First-principles data

LDA predicts that Ga2Al5Sb7 [R3m, no. 160] has a calculated band-gap energy of 0.58 eV. HSE06 gives InAl2P2As [I-4m2, no. 119] ((110)-plane biaxial strain: -4.5%, cell clamped out of plane) a calculated band-gap energy of 1.84 eV. DSH predicts that CdHgBe2Te4 [P3m1, no. 156] has a calculated band-gap energy of 1.64 eV. PBEsol predicts that BaGa2Sn3 [P6/mmm] has a calculated band-gap energy of 0.00 eV. HSE06 gives SrPd2In [P63/mmc, no. 194] (under uniaxial strain of -1% in the [11-20] direction) a calculated band-gap energy of 0.00 eV. HSE06 gives CuNiO2 [C2/m, no. 12] (+0.5% biaxial strain parallel to (001)) (remark: doubtful) a calculated band-gap energy of 2.42 eV. When CuNiO2 (phase not stated) is measured, the band gap is 2.4 eV (sol-gel film, grain size 115 nm). DD-r2SCANH predicts that barium gadolinium tantalate (Ba2GdTaO6) [Fm-3m, no. 225] (constrained to the Ba2ScTaO6 lattice) has a calculated band-gap energy of 5.41 eV. r2SCAN0 gives TiSi2C3 [P3m1, no. 156] (20 GPa) a calculated band-gap energy of 2.89 eV.